| Compound | Space group | System | Functional | Remark | Result |
|---|---|---|---|---|---|
| Hf2ScPdCu2Zn3 | Amm2 | - | r²SCAN | - | N(E) within ~0.4 eV of E_F 0.673 states/eV per atom |
| Hf2NbS3Te3 | P3m1 | neutral Te vacancy (site 3 of 3), 36-atom cell | HSE12 | - | N(E) within ~0.4 eV of E_F 0.351 states/eV per atom |
| VIr7 | Fm-3m | - | vdW-DF | - | N(E) within ~0.4 eV of E_F 0.817 states/eV per atom |
| CoNiAs | P-62m | neutral Ni-on-As antisite (next to 3 Co and 6 Ni), 27-atom cell | r²SCAN | doubtful | N(E) within ~0.4 eV of E_F 0.686 states/eV per atom; spin polarisation near the Fermi level -22.23 %; net μ_spin per cell 6.94 Bohr magnetons; largest single-site spin moment (m_max) 1.761 Bohr magnetons |
| Zn7Al | P-6m2 | neutral Al-site vacancy, 48-atom supercell | PBEsol | - | N(E) within ~0.4 eV of E_F 0.242 states/eV per atom |
| ordered Sr0.5Ca0.5N2 | C2 | - | r2SCAN+SOC | - | N(E) within ~0.4 eV of E_F 0.452 states/eV per atom |
| Y2CoAl | P4/mmm | Ge incorporated on the Al sublattice, sublattice concentration 1/8 | HSE06 | - | N(E) within ~0.4 eV of E_F 0.383 states/eV per atom; spin polarisation near the Fermi level 18.73 %; net μ_spin per cell 8.153 Bohr magnetons; largest single-site spin moment (m_max) 1.804 Bohr magnetons |
| beta-dichromium nitride | - | - | HSE06 | - | N(E) within ~0.4 eV of E_F 0.618 states/eV per atom |
| BiGaSnTe | R3m | - | rVV10 | - | N(E) within ~0.4 eV of E_F 0.180 states/eV per atom |
| AgCu2Al2 | P4/mbm | neutral Cu-site vacancy, 40-atom supercell | r²SCAN | - | N(E) within ~0.4 eV of E_F 0.235 states/eV per atom |
| BaPd3Ga4 | P4/mmm | - | r²SCAN | - | N(E) within ~0.4 eV of E_F 0.416 states/eV per atom |
| ordered Si0.5Ge8.5C | Pm | long dopant–dopant distance | BEEF-vdW | - | N(E) within ~0.4 eV of E_F 0.081 states/eV per atom |